formula, case, functional, WF [eV]
ZnCdO2, "(110) film, about 9 Å thick ({100} on the underlying cubic axes), with Sr for the outermost Cd", DFT (PBE), 2.49